Crystal  Symmetry  System  Method  Remark  Result
Sr2Ca2Bi2O  I4/mmm  -  r²SCAN  -  atomic volume 28.7 Å3/atom
triclinic Ca8La8Mn7Fe8GeO48  P1, triclinic  -  r2SCAN+U  -  net spin moment 0.76 Bohr magnetons per atom
orthorhombic SrIr2Al5  Immm, orthorhombic  -  r²SCAN  -  E_f -0.74 eV/atom
SmGaTe2  P21/m  -  r²SCAN  4f moments left out  net spin moment 0.00 Bohr magnetons per atom
LaNi3CuZn  P2/m  -  r²SCAN  -  E_f -0.29 eV/atom
tetragonal TaNb2Mo2  I4/mmm, tetragonal  (001) facet  r²SCAN  on (001), with the saddle 0.53 eV below the gas  dissociative adsorption barrier of gas-phase H2O (r2SCAN) 0.00 eV
Ba3TiIrO7  Cmcm  -  r²SCAN  -  modulus of rigidity 64 GPa; modulus of elasticity 165 GPa
ScInTe3  Fddd  -  r²SCAN  -  mass per unit volume 5.61 g/cm^3; energy above the convex hull of competing phases 95 meV per atom; cohesive energy (E_coh) 3.50 eV/atom
tetragonal LaMn2Ge2  I4/mmm, tetragonal  -  r²SCAN  -  atomic volume 19.8 Å3/atom
tetragonal ordered Mg0.5Cd0.5O  I-42d, tetragonal  -  DD-r2SCANH with spin-orbit coupling  -  calculated band gap 3.71 eV
tetragonal NaPrMo2O8  I-4, tetragonal  (112) facet  r²SCAN  -  surface energy σ 0.62 J/m^2
rhombohedral ordered MgSe0.2S0.8  R-3m, rhombohedral  -  r²SCAN  -  atomic volume 18.2 Å3/atom
K2Hf3Se6  P-31m  -  r²SCAN  -  modulus of rigidity 24 GPa; modulus of elasticity 61 GPa
orthorhombic ordered CdTe0.75S0.25  Pmm2, orthorhombic  -  r2SCAN+rVV10  -  shallow-donor binding energy in the hydrogenic effective-mass approximation 13.2 meV; effective donor Bohr radius aD 52.1 Å; static permittivity εs in the screened Coulomb potential of a point charge 10.5
trigonal InGe2SbTe5  P3m1, trigonal  -  r2SCAN+rVV10  -  atomic volume 29.7 Å3/atom
PbMgF6  R-3  -  r²SCAN  -  E_f -2.76 eV/atom